First-principles data

Crystal & Space group & Case & Functional & Result \\
\hline
Ca2Ag2CuNi7 & Pm & - & DFT-PBEsol & volume 13.7 Å³/atom \\
Al₅Cu₂ & No. 166 & +1.6% (0001) biaxial strain & DFT-r2SCAN & calculated band gap 0.00 eV \\
antiperovskite SnSr₃O & No. 221 & - & DFT-r2SCAN & bulk modulus 49 GPa \\
NaZrPO5 & C2/c & - & DFT-r2SCAN & median energy of the optical transitions 10.54 eV \\
CrAgLiO₄ & No. 82 & under uniaxial strain of +3.6% in the [001] direction & DFT-HSE06 & onset of strong absorption (10 per μm) 3.519 eV; reflectance at 589 nm 11.39 %; refractive index at 589 nm 2.019; extinction coefficient at 589 nm 0.000; refractive index at 193 nm 1.940; extinction coefficient at 193 nm 0.698 \\
Li₄TeO₅ & No. 87 & - & HISS & calculated smallest direct gap 5.834 eV \\
In₄TeSeS₂ & No. 1 & - & HSE06+D3 & calculated band gap 1.46 eV \\
Pb2SnSiSb4 & I-4 & - & DFT-PBEsol & formation energy 0.13 eV/atom \\